Calculated properties

| Crystal | Case | Theory | Remark | Result |
|---|---|---|---|---|
| bare W(110) surface | Ru atom (in C5H5Ru; bonded to 5 C, and to 4 W of the surface) of the adsorbed product of the step RuCp2 → Ru(C5H5)* + C5H5*, coverage 0.88 × 10¹⁴ cm⁻² | r²SCAN ΔSCF on r²SCAN+rVV10 geometries | its lab check passed, but had no case like this; its calibration, in a metal, may not carry over; the product may have lower forms; less sure for a transition metal in a compound | Ru 3d5/2 core-electron binding energy (CEBE) from E$_F$ on a scale anchored to one measured line 279.62 eV |
| H-covered Ru(0001) (θ = 1 ML, fcc sites) | surface Ru atom (bonded to 2 H and 9 Ru, and to N of the adsorbate; 0.1 Å above the adsorbate-free surface's top heavy atom) beside reacted NH2 (turned into NH3 (with H from the slab, on Ru)), coverage 0.99 × 10¹⁴ cm⁻² | RPBE ΔSCF on r²SCAN+rVV10 geometries | other products may be lower | Ru 3d5/2 core-electron binding energy (CEBE) from E$_F$ on a scale anchored to one measured line 279.97 eV; Ru 3d5/2 CLS relative to the substrate component -0.03 eV |
| clean RuAl(110) slab | Ru atom (bonded to 6 C, and to Al of the surface) of intact adsorbed (benzene)(1,3-cyclohexadiene)ruthenium, coverage 1.00 × 10¹⁴ cm⁻² | r²SCAN ΔSCF on r²SCAN+rVV10 geometries | its lab check passed, but had no case like this; partly dissociated, with a bond stretched by over 18%; its calibration, in a metal, may not carry over; at best metastable, as a reacted form is lower; less sure for a transition metal in a compound | Ru 3d5/2 core-electron binding energy (CEBE) from E$_F$ on a scale anchored to one measured line 280.10 eV |